DFT results

A neutral phosphorus antisite on the aluminum site (site 2 of 3) in Ga2Al3P4As [Cm] (supercell size: 30 atoms, reference: pure elements) was studied in DFT (r2SCAN) (remark: doubtful: it includes the strain energy of another functional's geometry), where its formation energy equals 3.5 eV.
A neutral tungsten vacancy defect (site 2 of 2) in Ru2WN3 [P3m1] (supercell size: 48 atoms, reference: pure elements) was studied in DFT (PBEsol), where its formation energy equals 2.2 eV.